- alpha-quartz SiO₂, interstitial Na, M_tot = 1 μ_B at q = 0, M_tot = 0 μ_B at q = -1, metastable state at q = 0: HISS (remark: one charge is never the lowest (negative U); this method missed its lab check) acceptor level (0/−) above Ev 6.25 eV, acceptor level (0/−) below Ec 2.72 eV
- 4H-SiC, Y incorporated on the Si sublattice, Wyckoff 2a site, 4-fold coordinated by C, mean neighbour distance 1.88 Å: G₀W₀@r2SCAN + r2SCAN relaxation energies (remark: less sure for a partly filled d or f shell; the host's gap may be too narrow; not converged with the cell's size; not checked against measurements) acceptor level (0/−) above Ev 0.95 eV
- ZnTe in F-43m, I on Te's site: DFT-HSE06 (remark: spin-orbit coupling matters here, and is left out; this method missed its lab check) transition level (+/−) above Ev 2.19 eV, transition level (+/−) below Ec 0.13 eV
- C on Se's site in free-standing monolayer 1T-HfSe2: dielectric-dependent range-separated hybrid r2SCAN (remark: such values missed their lab check) double donor level (2+/+) above Ev 0.24 eV, double donor level (2+/+) below Ec 1.81 eV, absolute (+2/+1) transition level (vacuum level = 0) -6.25 eV
- interstitial O inside the layer in free-standing monolayer 2H-MoSe2: DFT-HSE06 (remark: the defect holds the carrier little better than the perfect sheet does; such values missed their lab check) acceptor level (0/−) above Ev 2.13 eV, acceptor level (0/−) below Ec -0.16 eV, absolute (0/-1) transition level (vacuum level = 0) -3.59 eV
- copper atom replacing gallium in a free-standing GaS monolayer: dielectric-dependent range-separated hybrid r2SCAN (remark: the defect holds the carrier little better than the perfect sheet does; such values missed their lab check) double donor level (2+/+) above Ev -0.37 eV, double donor level (2+/+) below Ec 4.66 eV, absolute (+2/+1) transition level (vacuum level = 0) -7.70 eV
- CdI2-type HfS₂, Ga incorporated on the Hf sublattice: r2SCAN+rVV10 with HSE06 band edges (remark: this method missed its lab check) transition level (+/−) above Ev 0.17 eV, transition level (+/−) below Ec 1.69 eV
- vanadium on Mo's site in free-standing monolayer MoS2 (2H) under 4% biaxial tension: r2SCAN+rVV10 with spin–orbit coupling (remark: such values missed their lab check) acceptor level (0/−) above Ev 0.47 eV, acceptor level (0/−) below Ec 0.40 eV, absolute (0/-1) transition level (vacuum level = 0) -5.43 eV
- zinc blende BN, B monovacancy adjacent to C incorporated on the N sublattice, minimum-energy configuration at every charge state: DFT-HSE06 (remark: not checked against measurements) double acceptor level (−/2−) above Ev 2.72 eV, rate of change with pressure of ET − EV for the (-1/-2) level 4 meV/GPa, pressure coefficient of the energy separation from the (-1/-2) level up to the CBM -1 meV/GPa
- HfO₂ in Pca2₁, #29, Si incorporated on the O sublattice, site 4a, local environment Hf: 3, O: 1, mean bond length at the site 2.21 Å: r2SCAN with HSE06 band edges (remark: an unsure finite-size correction; the host's gap may be too narrow) transition level (6+/2+) above Ev 3.36 eV, transition level (6+/2+) below Ec 2.72 eV
- beta-Ga₂O₃ in C2/m, #12, Pt incorporated on the Ga sublattice, minimum-energy configuration at every charge state: DFT-HSE06 (remark: not checked against measurements) acceptor level (0/−) above Ev 4.08 eV, rate of change with pressure of ET − EV for the (0/-1) level 20 meV/GPa, pressure coefficient of the energy separation from the (0/-1) level up to the CBM 26 meV/GPa
- an adatom of W on the Se face on free-standing monolayer WSSe (Janus 2H): rev-vdW-DF2 (remark: the same atoms are lower as another defect; such values missed their lab check) acceptor level (0/−) above Ev 1.71 eV, acceptor level (0/−) below Ec 0.03 eV, absolute (0/-1) transition level (vacuum level = 0) -3.93 eV
- C_S in free-standing puckered monolayer SnS: r2SCAN+rVV10 (remark: such values missed their lab check) donor level (+/0) above Ev 0.17 eV, donor level (+/0) below Ec 1.70 eV, absolute (+1/0) transition level (vacuum level = 0) -4.78 eV, acceptor level (0/−) above Ev 1.03 eV, acceptor level (0/−) below Ec 0.84 eV, absolute (0/-1) transition level (vacuum level = 0) -3.92 eV
- rhombohedral LiNbO₃ in R3c, #161, H incorporated on the O sublattice: DFT-HSE06 (remark: the host's gap is unsure; this method missed its lab check) transition level (3+/+) above Ev 3.25 eV, transition level (3+/+) below Ec 1.98 eV, donor level (+/0) above Ev 4.38 eV, donor level (+/0) below Ec 0.85 eV
- periclase (MgO), B incorporated on the Mg sublattice: G₀W₀@r2SCAN + r2SCAN relaxation energies (remark: the host's gap may be too narrow; not converged with the cell's size; not checked against measurements) donor level (+/0) above Ev 6.60 eV, acceptor level (0/−) above Ev 7.00 eV
- AlSb in F-43m, interstitial Ru: DD-RSH-CAM (remark: a lower state may be missing; spin-orbit coupling matters here, and is left out; less sure for a partly filled d or f shell; this method missed its lab check) donor level (+/0) above Ev 0.13 eV, donor level (+/0) below Ec 1.66 eV
- W-site Mn paired with a neighbouring S vacancy in free-standing ML 2H-WS₂: r2SCAN+rVV10 with spin–orbit coupling (remark: such values missed their lab check) donor level (+/0) above Ev -0.23 eV, donor level (+/0) below Ec 1.94 eV, absolute (+1/0) transition level (vacuum level = 0) -5.95 eV, acceptor level (0/−) above Ev 1.18 eV, acceptor level (0/−) below Ec 0.53 eV, absolute (0/-1) transition level (vacuum level = 0) -4.54 eV
- rhombohedral BaTiO₃, interstitial As: DFT-HSE06 (remark: a lower state may be missing; an unsure finite-size correction; the host's gap is unsure; this method missed its lab check) transition level (5+/3+) above Ev 1.37 eV, transition level (5+/3+) below Ec 2.92 eV
- O-adatom defect on free-standing monolayer GeS in the puckered phase: r2SCAN+rVV10 with spin–orbit coupling (remark: the same atoms are lower as another defect; an unsure charge correction; such values missed their lab check) transition level (2+/0) above Ev -0.61 eV, transition level (2+/0) below Ec 2.57 eV, absolute (+2/0) transition level (vacuum level = 0) -5.95 eV, transition level (0/2−) above Ev 1.82 eV, transition level (0/2−) below Ec 0.13 eV, absolute (0/-2) transition level (vacuum level = 0) -3.51 eV
- Zr adsorbed on free-standing monolayer 1T-ZrSe₂: rev-vdW-DF2 (remark: a carrier spreads over the cell; such values missed their lab check) double donor level (2+/+) above Ev -0.05 eV, double donor level (2+/+) below Ec 0.51 eV, absolute (+2/+1) transition level (vacuum level = 0) -5.82 eV
- ZrO₂ in P4₂/nmc, #137, Al incorporated on the Zr sublattice: r2SCAN with HSE06 band edges (remark: the host's gap may be too narrow; the carriers probably lie mostly on the host's atoms; this method missed its lab check) double donor level (2+/+) above Ev 1.12 eV, double donor level (2+/+) below Ec 4.58 eV, transition level (+/−) above Ev 1.43 eV, transition level (+/−) below Ec 4.28 eV
- rutile TiO₂ in P4₂/mnm, #136, H incorporated on the O sublattice: DFT-HSE06 (remark: the host's gap is unsure; this method missed its lab check) donor level (+/0) above Ev 3.11 eV, donor level (+/0) below Ec 0.30 eV; vs experiment: TiO2 (phase not stated): defect level below the conduction band = 20 meV (for H, shallow donor)
- alpha-Si₃N₄, K incorporated on the Si sublattice, Wyckoff 6c, CN = 4 (N), d_avg = 1.74 Å: DD-RSH-CAM (remark: a charge may not be stable) double acceptor level (−/2−) above Ev 4.06 eV, double acceptor level (−/2−) below Ec 3.19 eV, triple acceptor level (2−/3−) above Ev 4.14 eV, triple acceptor level (2−/3−) below Ec 3.11 eV
- diamond-cubic Ge, substitutional Cr: DD-RSH-CAM (remark: an unsure finite-size correction; spin-orbit coupling matters here, and is left out; less sure for a partly filled d or f shell; this method missed its lab check) acceptor level (0/−) above Ev 0.23 eV, acceptor level (0/−) below Ec 0.48 eV; vs experiment: Ge (Fd-3m): defect level above the valence band = 0.12 eV (for Cr, 300 K, acceptor), defect level above the valence band = 0.042 eV (single crystal, for Cr, substitutional, acceptor 0/-, apparent activation energy, DLTS)
- Cu_int inside the layer in free-standing InSe monolayer: DFT-HSE06 (remark: a shallow level, mostly set by the cell's size; depends on the cell's size; the same atoms are lower as another defect; such values missed their lab check) donor level (+/0) above Ev 1.87 eV, donor level (+/0) below Ec 0.40 eV, absolute (+1/0) transition level (vacuum level = 0) -4.57 eV
- Te-site Ti in free-standing 2H-MoTe₂ single layer: r2SCAN+rVV10 with spin–orbit coupling (remark: such values missed their lab check) donor level (+/0) above Ev -0.17 eV, donor level (+/0) below Ec 1.20 eV, absolute (+1/0) transition level (vacuum level = 0) -5.11 eV
- wurtzite GaN in P6₃mc, #186, Ge incorporated on the N sublattice, M_tot = 1 μ_B at q = +4, M_tot = 2 μ_B at q = +3, metastable state at q = +4: HISS (remark: it has rearranged away from the named sites; one charge is never the lowest (negative U); the same atoms are lower as another defect; the spin is unsure; this method missed its lab check) transition level (4+/3+) above Ev 0.61 eV, transition level (4+/3+) below Ec 3.45 eV
- HfZrO₄ in P-1, #2, Er incorporated on the Hf sublattice, chemically ordered alloy: DFT-HSE06 (remark: the host's gap may be too narrow; not checked against measurements; 4f levels left out) transition level (+/−) above Ev 0.86 eV, transition level (+/−) below Ec 4.59 eV
- rhombohedral Bi₂Te₃ in R-3m, #166, interstitial B: DD-RSH-CAM + a hydrogenic model with r2SCAN's band mass (remark: a lower state may be missing; spin-orbit coupling matters here, and is left out; this method missed its lab check) donor level (+/0) above Ev 0.70 eV, donor level (+/0) below Ec 0.00 eV
- cubic SrTiO3 in Pm-3m, interstitial Cr: r2SCAN with HSE06 band edges (remark: a lower state may be missing; less sure for a partly filled d or f shell; an unsure finite-size correction; the host's gap is unsure) transition level (6+/5+) above Ev 0.53 eV, transition level (6+/5+) below Ec 2.80 eV, transition level (5+/4+) above Ev 1.18 eV, transition level (5+/4+) below Ec 2.15 eV
- alpha-GeTe in R3m, Na on Ge's site: DD-RSH-CAM + a hydrogenic model with r2SCAN's band mass (remark: spin-orbit coupling matters here, and is left out; this method missed its lab check) acceptor level (0/−) above Ev 0.00 eV, acceptor level (0/−) below Ec 0.55 eV
- GaAl₇N₈ in Cm, #8, C incorporated on the Ga sublattice, chemically ordered alloy: r2SCAN with HSE06 band edges (remark: a charge may not be stable; the host's gap may be too narrow; this method missed its lab check) donor level (+/0) above Ev 3.79 eV, donor level (+/0) below Ec 1.44 eV, acceptor level (0/−) above Ev 4.00 eV, acceptor level (0/−) below Ec 1.23 eV